Calculated properties

Calculations on Hf2N4NbZr (space group P2/m) with DFT (r2SCAN) yield a bulk modulus of 279 GPa.
Calculations on Al3RhY10 (space group P63/mmc) with DFT (r2SCAN) yield a bulk modulus of 55 GPa.
With DFT (r2SCAN), we obtain for Ni14GaSn (space group P4/mmm) a bulk modulus of 202 GPa.
Calculations on HfN4Ti2Zr (space group P2/m) with DFT (r2SCAN) yield a bulk modulus of 272 GPa.
Calculations on C2CaO4 (space group Pmna) with DFT (r2SCAN) yield a bulk modulus of 52 GPa.
Calculations on C6H14O9 (space group C2/c) with r2SCAN+rVV10 yield a bulk modulus of 20 GPa.
With DFT (r2SCAN), we obtain for Co2La8N (space group C2/m) a bulk modulus of 25 GPa.
With DFT (r2SCAN), we obtain for α-Li4O8P2Zn a bulk modulus of 65 GPa.
With DFT (r2SCAN), we obtain for MnNi2Sc3 (space group P4/mmm) a bulk modulus of 89 GPa.
Calculations on Ce2Mo2C3 (space group C2/m) with DFT (r2SCAN) yield a bulk modulus of 146 GPa.
With DFT (r2SCAN), we obtain for InNTi2 (space group R-3m) a bulk modulus of 143 GPa.
Calculations on C-type O9P3V with r2SCAN+U yield a bulk modulus of 56 GPa.
With DFT (r2SCAN), we obtain for LaMgB12 (space group P4/mmm) a bulk modulus of 167 GPa.
Calculations on CuSiYb (space group P63/mmc) with DFT (r2SCAN) yield a bulk modulus of 81 GPa.
Calculations on NbZr (space group Pmmn) with DFT (r2SCAN) yield a bulk modulus of 117 GPa.
With r2SCAN+rVV10, we obtain for Br6CdCl2Na6 (space group Fm-3m) a bulk modulus of 22 GPa.